Simulation summary

r2SCAN predicts that LiVO2(OH)2 in Fdd2 has an energy gain on self-trapping of an excess electron of 1.49 eV, an energy of the self-trapped electron level below the conduction band edge of 3.10 eV and a depth of the self-trapped electron level on V of 3.10 eV.
r2SCAN predicts that Li2Ca2O3 in R-3m (remark: no self-trapped carrier was found) has an energy gain on self-trapping of an excess electron of 0.00 eV.
r2SCAN predicts that glaserite-type K₃YV₂O₈ has an energy gain on self-trapping of an excess electron of 0.76 eV and an energy of the self-trapped electron level below the conduction band edge of 1.97 eV.
r2SCAN gives brannerite-type MgV2O6 in C2/m an energy gain on self-trapping of an excess electron of 0.42 eV, an energy of the self-trapped electron level below the conduction band edge of 1.13 eV and an electron polaron hopping barrier of 0.11 eV.
r2SCAN gives Na2MoO4 in C2/m an energy gain on self-trapping of an excess electron of 1.18 eV, an energy of the self-trapped electron level below the conduction band edge of 2.71 eV and a depth of the self-trapped electron level on Mo of 2.71 eV.
r2SCAN gives LaBi₂O₄I in P4/mmm (remark: no self-trapped carrier was found) an energy gain on self-trapping of an excess electron of 0.00 eV.
r2SCAN gives SrVO₃(OH) in P1 an energy gain on self-trapping of an excess electron of 1.50 eV, an energy of the self-trapped electron level below the conduction band edge of 2.93 eV and a depth of the self-trapped electron level on V of 2.93 eV.
r2SCAN predicts that Na₄MoO₅ in P1̄ has an energy gain on self-trapping of an excess electron of 0.88 eV, an energy of the self-trapped electron level below the conduction band edge of 1.94 eV and a depth of the self-trapped electron level on Mo of 1.94 eV.
r2SCAN predicts that KVO₃·H₂O in Pnma has an energy gain on self-trapping of an excess electron of 0.98 eV, an energy of the self-trapped electron level below the conduction band edge of 2.17 eV and a depth of the self-trapped electron level on V of 2.17 eV.
r2SCAN predicts that barium metatantalate (BaTa₂O₆) in P3̄1m has an energy gain on self-trapping of an excess electron of 1.00 eV, an energy of the self-trapped electron level below the conduction band edge of 2.48 eV and a depth of the self-trapped electron level on Ta of 2.48 eV.
r2SCAN gives Li₇AlTa₂O₁₀ in P1̄ an energy gain on self-trapping of an excess electron of 0.92 eV, an energy of the self-trapped electron level below the conduction band edge of 2.33 eV and a depth of the self-trapped electron level on Ta of 2.33 eV.
r2SCAN gives β-VO(PO4) in Pnma an energy gain on self-trapping of an excess electron of 0.51 eV, an energy of the self-trapped electron level below the conduction band edge of 1.20 eV and a depth of the self-trapped electron level on V of 1.20 eV.
r2SCAN predicts that Sr₂BiGaO₆ in P2₁/c (remark: no self-trapped carrier was found) has an energy gain on self-trapping of an excess electron of 0.00 eV.
r2SCAN predicts that Cs₃NaW₂O₈ in P3̄m1 has an energy gain on self-trapping of an excess electron of 1.23 eV, an energy of the self-trapped electron level below the conduction band edge of 2.85 eV and a depth of the self-trapped electron level on W of 2.85 eV.
r2SCAN predicts that Li3MgTaO5 in P-1 has an energy gain on self-trapping of an excess electron of 1.16 eV, an energy of the self-trapped electron level below the conduction band edge of 2.60 eV and a depth of the self-trapped electron level on Ta of 2.60 eV.
r2SCAN predicts that thallium metavanadate (TlVO₃) in Pbcm has an energy gain on self-trapping of an excess electron of 0.59 eV, an energy of the self-trapped electron level below the conduction band edge of 1.48 eV and an electron polaron hopping barrier of 0.08 eV.
r2SCAN gives LiScTiO4 in P4122 an energy gain on self-trapping of an excess electron of 0.34 eV, an energy of the self-trapped electron level below the conduction band edge of 1.27 eV and a depth of the self-trapped electron level on Ti of 1.27 eV.
r2SCAN gives ilmenite sodium bismuthate (remark: no self-trapped carrier was found) an energy gain on self-trapping of an excess electron of 0.00 eV.
r2SCAN gives Li3TaO4 in I-43m an energy gain on self-trapping of an excess electron of 0.69 eV, an energy of the self-trapped electron level below the conduction band edge of 2.03 eV and a depth of the self-trapped electron level on Ta of 2.03 eV.
r2SCAN predicts that Li₂Ca₄O₅ in P3̄m1 (remark: no self-trapped carrier was found) has an energy gain on self-trapping of an excess electron of 0.00 eV.
r2SCAN gives K₃NaMo₂O₈ in C2/c an energy gain on self-trapping of an excess electron of 1.05 eV, an energy of the self-trapped electron level below the conduction band edge of 2.34 eV and a depth of the self-trapped electron level on Mo of 2.34 eV.